the reaction SiCH3* → CH3* + Si* on Mo(110) precovered with 12.5 C per nm², 1.12 nm² cell; optB88-vdW//rev-vdW-DF2 (remark: the same calculation in rev-vdW-DF2 missed its lab check on clean surfaces' barriers; the surface itself rearranges; the layer rearranges into a lower form than its reference; an adsorbed state may be short-lived; the layer has a lower arrangement that the search missed; the barrier may be too high, as the path starts above the reactants' lowest state; counts from the reactant's rearranged layer; the top may be too high, as its layer is in a higher form than the reactant's; may include a further rebuilding of the surface; the barrier may be too low, as DFT didn't follow the whole path); reverse barrier referenced to the products adsorbed separately: 2.36 eV
the reaction H2* → 2 H* on Ru(0001) precovered with 1.3 (EtCp) per nm², 1.59 nm² cell; rev-vdW-DF2 (remark: this method missed its lab check on clean surfaces' barriers); reverse barrier referenced to the products adsorbed separately: 0.70 eV; TS energy vs. gas-phase reactant: -0.44 eV
the reaction BH3* → BH2* + H* on Rh(111) precovered with 1.3 acac per nm², 1.57 nm² cell, acac: acetylacetonate; RPBE//rev-vdW-DF2 (remark: a bond is so stretched that an adsorbate may be little more than its pieces); reverse barrier referenced to the products adsorbed separately: 0.20 eV
SiHF* dissociation into SiH* and F* on Si-terminated C54 TiSi2(111) with 17.6 Si adatoms per nm², 1.36 nm² surface supercell; optB88-vdW//rev-vdW-DF2 (remark: the same calculation in rev-vdW-DF2 missed its lab check on clean surfaces' barriers; the surface itself rearranges; the layer rearranges into a lower form than its reference; an adsorbed state may be short-lived; the layer has a lower arrangement that the search missed; the search may have missed a lower arrangement of the layer); reverse barrier referenced to the products adsorbed separately: 0.96 eV